Simulation summary

With revPBE+D3(BJ), we obtain for a neutral vacant S site (site 2 of 2) in SnSSe (space group P3m1) (24-atom simulation cell, with respect to the elemental phases) a formation energy of 1.85 eV.

Calculations on barium selenite (space group P21/m) with PBEsol yield an average bond length from Se to its 3 closest atoms of 1.719 Å.

With PBEsol, we obtain for a (100)-oriented theta-aluminium oxide surface (11.5 Å thick) a CBM depth below vacuum of 2.58 eV. When Al2O3 (amorphous) is measured, the electron affinity is 3 eV.

Calculations on a nanosheet of PbSnO2 (space group P4mm) (3 monolayers) with LDA (remark: doubtful) yield an ionisation energy of 5.65 eV.

With r2SCAN, we obtain for a (010)-oriented TiNb2N3 surface (space group Cmcm) (7.6 Å thick) a WF of 3.82 eV.

With SevenNet-0 (machine-learned potential), we obtain for Zr3TiO8 (space group I-42m) a ΔE_f of -3.28 eV per atom.

Calculations on ScGaO3 (space group R32) with PBE (remark: doubtful) yield a harmonic mean of the directional hole effective masses of 1.433 mₑ.

Calculations on In2Ga4Sb3As3 (space group P3m1) with r2SCAN yield a theoretical highest occupied to lowest unoccupied eigenvalue gap of 0.000 eV.

Calculations on a (111)-oriented elemental silicon surface (15.7-Å-thick slab passivated with hydrogen) with HSE06 yield a theoretical lowest direct bandgap of 2.414 eV. Measurements on bulk Si (diamond, Fd-3m) find a smallest direct gap of 3.4 eV (approximate).

Calculations on a nanosheet of BiSb3Se2Te4 (space group Cm) (layer count 1) with PBEsol+D3(BJ) yield a theoretical energy band gap of 0.68 eV.

With r2SCAN+rVV10, we obtain for neutral interstitial N in rock-salt niobium(IV) carbide (space group Fm-3m) (54-atom supercell) a DOS near E_F (about ±0.4 eV) of 0.336 states/eV per atom.

Calculations on PtNiCuAl2 (space group P3m1) with PBE (remark: doubtful: it includes the strain energy of another functional's geometry) yield a ΔE_f of -0.47 eV per atom.

Calculations on a (100)-oriented PdNi4 surface (space group C2/m) (3.6 Å thick) with PBEsol yield a WF of 4.94 eV.

Calculations on a Pb substitutional on Al (site 2 of 3) in GaAl3O6 (space group R3) (on 1 of 12 sublattice sites) with LDA yield a net magnetic moment of the simulation cell (spin only) of 0.926 μ_B and a largest single-site spin moment (m_max) of 0.246 μ_B.

With r2SCAN, we obtain for a (11-20)-oriented CrNiTe2 surface (space group P-3m1) (4.0 Å thick) (remark: doubtful) a DOS near E_F (about ±0.2 eV) of 0.374 states/eV per atom, a near-E_F spin polarization of 86.65 % and a largest single-site spin moment (m_max) of 3.360 μ_B.

With HSE06@PBE, we obtain for KBiHf2O6 (space group Amm2) a theoretical energy band gap of 5.21 eV.